DFT results

the reaction CH3CH(CH3)OH* → CH3CH(CH2)OH* + H* on Ru(0001) precovered with 1.9 (Cp) per nm², 1.59 nm² cell / RPBE//rev-vdW-DF2 (remark: the reactant is unbound in this method, so this means little) / Ea from the adsorbed reactant 1.06 eV
surface reaction Co(CO)3(NO)(a) → Co(CO)2(NO)(a) + CO(a) on Si-terminated CoSi2(111) with H preadsorbed at 8.1 atoms nm⁻², cell cross-section 1.12 nm^2 / rev-vdW-DF2 (remark: this method missed its lab check on clean surfaces' barriers; the layer rearranges into a lower form than its reference; counts from the reactant's rearranged layer; the top may be too high, as its layer is in a higher form than the reactant's) / Ea from the adsorbed reactant 0.62 eV
elementary step CH3NH* → CH3N* + H* on the Al/Cu-terminated θ-CuAl2(101) surface / RPBE//rev-vdW-DF2 / Ea from the adsorbed reactant 1.42 eV
the reaction CH3N(CH3)CHC(CH3)O* → N(CH3)2* + CH3C(CH)O* on Al/Cu-terminated η2-CuAl(001) (axes b < c < a) / optB88-vdW//rev-vdW-DF2 (remark: the same calculation in rev-vdW-DF2 missed its lab check) / Ea from the adsorbed reactant 0.57 eV
reaction MoCp(CO)2* → Mo(CO)2* + (Cp)* on Mo(110) precovered with 11.4 O per nm², cell cross-section 1.75 nm^2 / r²SCAN+rVV10//rev-vdW-DF2 (remark: the same calculation in rev-vdW-DF2 missed its lab check on clean surfaces' barriers; the layer has a lower arrangement that the search missed; the barrier may be far too high, as the path may not begin at the reactant's lowest pose; the surface itself rearranges; the layer rearranges into a higher form than its reference, and a lower one may exist; the saddle is mainly another motion than the bond's breaking) / Ea from the adsorbed reactant 3.40 eV
reaction Ir(C2H4)2(acac)* → Ir(C2H4)2* + acac* on Ir(211) precovered with 7.7 O per nm², 1.82 nm² cell, acac: acetylacetonate / RPBE//rev-vdW-DF2 (remark: the barrier may be too high, as the path starts above the reactants' lowest state; only an estimate, as no saddle converged; the reactant is unbound in this method, so this means little) / Ea from the adsorbed reactant 2.80 eV
ALD surface step Ru(CH3C(O)CHC(CH2)O)* → Ru* + CH3C(O)CHC(CH2)O* on the Al/Ru-terminated RuAl(110) slab / r²SCAN+rVV10//rev-vdW-DF2 (remark: the same calculation in rev-vdW-DF2 missed its lab check; the saddle has no imaginary mode on a rigid slab; the slab's lower magnetic state isn't used) / Ea from the adsorbed reactant 0.70 eV
transfer of one chlorine atom from Si2Cl6* to the surface, leaving SiCl2SiCl3*, on Co/Si-terminated CoSi(100) with Si preadsorbed at an areal density of 13.7 nm⁻², cell cross-section 1.17 nm^2 / r²SCAN+rVV10//rev-vdW-DF2 (remark: the same calculation in rev-vdW-DF2 missed its lab check on clean surfaces' barriers; the slab's lower magnetic state isn't used) / Ea from the adsorbed reactant 0.48 eV / ETS relative to the gas-phase reactant -0.15 eV
*AlH2(CH3) → *AlH(CH3) + *H on NiAl(100) (Al-terminated) / rev-vdW-DF2 (remark: this method missed its lab check) / Ea from the adsorbed reactant 0.38 eV / ETS relative to the gas-phase reactant -2.38 eV
surface reaction AlI3* → AlI2* + I* on Al3Sc (111), Al/Sc-terminated, carrying 3.0 Cp per nm² beforehand, cell cross-section 2.03 nm^2 / r²SCAN+rVV10//rev-vdW-DF2 (remark: the same calculation in rev-vdW-DF2 missed its lab check on clean surfaces' barriers; an adsorbed state may be short-lived; may include a further rebuilding of the surface) / Ea from the adsorbed reactant 0.57 eV
reaction Hf(NH2)CpCl* → HfCpCl* + NH2* on Hf/N-terminated HfN(100) / optB88-vdW//rev-vdW-DF2 (remark: the same calculation in rev-vdW-DF2 missed its lab check) / Ea from the adsorbed reactant 0.97 eV
chlorine loss from adsorbed SiCl3I (SiCl3I* → SiCl2I* + Cl*) on the Si/Ti-terminated C54-TiSi2(131) slab with bulk axes a < b < c / r²SCAN+rVV10//rev-vdW-DF2 (remark: the same calculation in rev-vdW-DF2 missed its lab check; an adsorbate has partly split; it probably has a faster way to split; further bonds break past the saddle) / Ea from the adsorbed reactant 0.11 eV
the reaction H2* → 2 H* on Al/Ir-terminated IrAl(110) precovered with 2.9 N(CH3)2 per nm², 1.02 nm² cell / r²SCAN+rVV10//rev-vdW-DF2 (remark: the same calculation in rev-vdW-DF2 missed its lab check on clean surfaces' barriers; the saddle is mainly another motion than the bond's breaking) / Ea from the adsorbed reactant 0.15 eV / reverse activation energy relative to the separately adsorbed products 1.83 eV / ETS relative to the gas-phase reactant 0.08 eV
reaction Mo((CH3)3CN)2(N(CH3)2)2* → Mo((CH3)3CN)2(CH3NCH2)(N(CH3)2)* + H* on Si-terminated tetragonal MoSi2(112) precovered with 2.4 N(CH3)2 per nm², cell cross-section 1.65 nm^2 / rev-vdW-DF2 (remark: this method missed its lab check on clean surfaces' barriers) / Ea from the adsorbed reactant 1.79 eV / ETS relative to the gas-phase reactant -0.38 eV
reaction Ni(CH2CHCH2)(Cp)* → Ni(CH2CHCH)(Cp)* + H* on Al-terminated Ni2Al3(10-11) / RPBE//rev-vdW-DF2 (remark: the barrier may be too low, as DFT didn't follow the whole path) / Ea from the adsorbed reactant 0.62 eV / ETS relative to the gas-phase reactant 0.24 eV
the reaction AlClI* → AlCl* + I* on Al-terminated D023-ZrAl3(110) / r²SCAN+rVV10//rev-vdW-DF2 (remark: the same calculation in rev-vdW-DF2 missed its lab check) / Ea from the adsorbed reactant 0.12 eV